crystal & symmetry & case & theory & remark & result \\
\hline
Sc4CNSe2 & P2/m & - & HSE06 hybrid DFT & - & D(E) averaged from about 0.4 eV below to about 0.4 eV above E$_F$ 0.235 states/eV per atom \\
Mo$_3$S$_5$Te & - & Se$_{\mathrm{S}}$ (site 3 of 5) in a sheet, 1 of 15 replaced & GW (G0W0 from r²SCAN) & - & calculated largest gap near E$_F$ 2.344 eV; calculated energy gap between occupied and unoccupied states 2.344 eV \\
PtGeS2Se & C2/m & P substituting for S (2-fold site), 5% P & r²SCAN+rVV10 & - & net magnetic moment of the simulation cell (spin only) 1 μB; maximum spin magnetic moment on a single atom 0.447 μB \\
ordered ScP$_{0.5}$As$_{0.5}$ & P4/mmm & neutral As$_{\mathrm{P}}$, relative to the pure elements, supercell of 32 atoms & HSE06 hybrid DFT & doubtful: it includes the strain energy of another functional's geometry & defect formation energy 0.15 eV \\
Mg$_8$Ag$_6$Sn & R$\bar{3}$ & (0001) face, 11.2 Å slab & r2SCAN meta-GGA & - & calculated band-gap energy 0.00 eV \\
CdHg3Zn2S6 & P3m1 & Au substituting for Zn (site 2 of 2), 1 in 6 & GGA-PBEsol & - & calculated largest gap near E$_F$ 0.250 eV; calculated energy gap between occupied and unoccupied states 0.000 eV \\
CsBiSTe & R3m & (11$\bar{2}$0) face, 8.7 Å slab & DFT-LDA & - & electron affinity (EA) 2.56 eV \\
SnPt$_3$S$_8$ & - & neutral Pt$_{\mathrm{S}}$ (site 1 of 4) in a sheet, supercell of 36 atoms & GGA-PBEsol & doubtful & ionization energy 6.13 eV \\
Ti2ZnSb3 & P-4m2 & neutral Zn-on-Sb antisite (5-fold site), 24-atom cell, from the pure elements & DFT-LDA & doubtful: it includes the strain energy of another functional's geometry & defect formation energy 1.84 eV \\
Ca2In3 & Fdd2 & Pb substituting for In (site 1 of 2), 1 in 18 & r2SCAN meta-GGA & - & substitutional energy -0.01 eV \\
PtAu$_2$ & P$\bar{3}$m1 & (11$\bar{2}$0) face, 7.1 Å slab & vdW-DF2 & - & E$_{vac}$ − E$_F$ 5.05 eV \\
Y$_3$IrAl$_3$SnGe & P3 & neutral Va$_{\mathrm{Al}}$, relative to the pure elements, supercell of 27 atoms & PET-MAD-S 1.6 (machine-learned potential) & - & defect formation energy 1.83 eV \\